Computed values

Within r2SCAN with HSE06 band edges, H in an interstitial position in orthorhombic Al4SnO7 [#31] is found to have a trap level Et − Ev (−/+) of 3.27 eV and a trap depth Ec − Et (−/+) of 1.40 eV.
Within DD-RSH-CAM, Se vacancy in Cu2HgGeSeS3 [Cm] is found to have a trap level Et − Ev (−/0) of 1.25 eV and a trap depth Ec − Et (−/0) of 0.01 eV.
N replacing Se in orthorhombic Cu2SiSeS2 [#44] was studied in DFT-HSE06, where its trap level Et − Ev (−/0) equals 0.06 eV and its trap depth Ec − Et (−/0) equals 1.21 eV.
H in an interstitial position in orthorhombic AgInS2 [#33] was studied in DD-RSH-CAM, where its trap level Et − Ev (0/+) equals 2.09 eV and its trap depth Ec − Et (0/+) equals 0.02 eV.
Within r2SCAN with HSE06 band edges, In replacing Cd in tetragonal ordered Cd0.2Zn0.8Se [#119] is found to have a trap level Et − Ev (0/+) of 2.09 eV and a trap depth Ec − Et (0/+) of 0.02 eV.
A F vacancy in monoclinic Zr(PO4)F [#15] was studied in r2SCAN with HSE06 band edges (remark: further charges may be stable), where its trap level Et − Ev (0/+) equals 4.39 eV, its trap depth Ec − Et (0/+) equals 1.75 eV, its trap level Et − Ev (−/0) equals 4.96 eV and its trap depth Ec − Et (−/0) equals 1.17 eV.
Within DFT-HSE06, Be replacing Al in cubic AlN [#216] (remark: further charges may be stable) is found to have a trap level Et − Ev (−/0) of 1.24 eV and a trap depth Ec − Et (−/0) of 3.32 eV.
Within DFT-HSE06, H in an interstitial position in orthorhombic CsCuS4 [#19] is found to have a trap level Et − Ev (0/+) of 0.74 eV, a trap depth Ec − Et (0/+) of 2.11 eV, a trap level Et − Ev (−/0) of 1.07 eV and a trap depth Ec − Et (−/0) of 1.77 eV.
Within DFT-HSE06, Be on Ge's site in BeGeN2 [Pna21] (remark: further charges may be stable) is found to have a trap level Et − Ev (2−/−) of 1.35 eV and a trap depth Ec − Et (2−/−) of 3.67 eV.
Within DFT-HSE06, the Si self-interstitial in coesite (SiO2) [#15] is found to have a trap level Et − Ev (0/+) of 4.10 eV, a trap depth Ec − Et (0/+) of 3.60 eV, a trap level Et − Ev (−/0) of 6.27 eV, a trap depth Ec − Et (−/0) of 1.44 eV, a trap level Et − Ev (2−/−) of 6.72 eV and a trap depth Ec − Et (2−/−) of 0.99 eV.
H in an interstitial position in cubic Cs2GeCl6 [#225] was studied in DFT-HSE06, where its trap level Et − Ev (0/+) equals 2.84 eV, its trap depth Ec − Et (0/+) equals 0.62 eV, its trap level Et − Ev (−/0) equals 3.18 eV and its trap depth Ec − Et (−/0) equals 0.29 eV.
Within r2SCAN with HSE06 band edges, the O self-interstitial in trigonal Mg2ZnO3 [#164] is found to have a trap level Et − Ev (2−/0) of 4.05 eV and a trap depth Ec − Et (2−/0) of 0.92 eV.
Within DD-RSH-CAM, an O vacancy in orthorhombic CaAlO(BO3) [#37] (8d: 0.15, 0.37, 0.73) (remark: further charges may be stable; From another starting structure this defect rearranged the whole cell, so a lower form exists, its energies are upper limits, and its levels may be wrong) is found to have a trap level Et − Ev (0/2+) of 5.56 eV and a trap depth Ec − Et (0/2+) of 3.68 eV.
Within DD-RSH-CAM, the N self-interstitial in orthorhombic BeSiN2 [#33] is found to have a trap level Et − Ev (2+/3+) of 0.57 eV, a trap depth Ec − Et (2+/3+) of 6.94 eV, a trap level Et − Ev (+/2+) of 0.98 eV, a trap depth Ec − Et (+/2+) of 6.52 eV, a trap level Et − Ev (0/+) of 2.96 eV and a trap depth Ec − Et (0/+) of 4.54 eV.
Within DFT-HSE06, Sb replacing Sn in chalcopyrite ZnSnP2 is found to have a trap level Et − Ev (0/+) of 1.38 eV and a trap depth Ec − Et (0/+) of 0.30 eV.
Within r2SCAN with HSE06 band edges, the O self-interstitial in orthorhombic Ba3Ti2O7 [#42] is found to have a trap level Et − Ev (0/+) of 0.95 eV, a trap depth Ec − Et (0/+) of 2.92 eV, a trap level Et − Ev (2−/0) of 2.31 eV and a trap depth Ec − Et (2−/0) of 1.56 eV.